First-principles data

Calculations on NbAl3 (I4/mmm) (D022 structure, in biaxial tension in (110), equal strains in the plane, free along its normal) with r2SCAN meta-GGA yield a distance between the Al-Al neighbours that the load stretches most (at 10% biaxial strain) of 2.981 Å and a distance between the Al-Al neighbours that the load stretches most (at 12% biaxial strain) of 3.035 Å. Calculations on Al3Sc (scandium trialuminide) (Pm-3m) (Cu3Au-type (L1_2) structure, compressive loading along [110], other stress components fully relaxed) with r2SCAN meta-GGA (remark: past the first instability in r2SCAN) yield a distance between the Al-Al neighbours that the load stretches most (at 18% compressive strain) of 2.961 Å, a distance between the Al-Al neighbours that the load stretches most (at 20% compressive strain) of 2.963 Å, a distance between the Al-Al neighbours that the load stretches most (at 22% compressive strain) of 2.976 Å, a distance between the Al-Al neighbours that the load stretches most (at 24% compressive strain) of 2.988 Å, a distance between the Al-Al neighbours that the load stretches most (at 26% compressive strain) of 2.985 Å and a distance between the Al-Al neighbours that the load stretches most (at 28% compressive strain) of 2.980 Å. Calculations on Bi substituting for Al at the Σ9 (221)[1-10] symmetric tilt grain boundary in fcc Al (one Bi atom per 0.48 nm² of boundary, pulled along its normal at 0 K with the lateral lattice held, 80-site bicrystal 5.6 Å across at its narrowest with boundaries 14 Å apart, strain counted from the clean bicrystal's length) with r2SCAN meta-GGA (remark: a rearranged structure's, as it gave way in part first, so it may depend much on the loading steps) yield a distance between the Al-Al neighbours that the load stretches most (at the highest stress) of 6.29 Å, a radius of the largest void, to the nearest nucleus (at the highest stress) of 3.3 Å and a largest lateral slip between neighbouring atoms (at the highest stress) of 2.8 Å. With r2SCAN meta-GGA, we obtain for PtAl2 (platinum dialuminide) (Fm-3m) (fluorite lattice, [100] tensile loading under constant 8 GPa hydrostatic confinement, all other strains free to relax, stress and strain as increments from the hydrostatic preload) a distance between the Al-Al neighbours that the load stretches most (at 0% tensile strain) of 2.900 Å, a distance between the Al-Al neighbours that the load stretches most (at 1% tensile strain) of 2.929 Å, a distance between the Al-Al neighbours that the load stretches most (at 2.5% tensile strain) of 2.973 Å, a distance between the Al-Al neighbours that the load stretches most (at 5% tensile strain) of 3.045 Å and a distance between the Al-Al neighbours that the load stretches most (at 7.5% tensile strain) of 3.118 Å.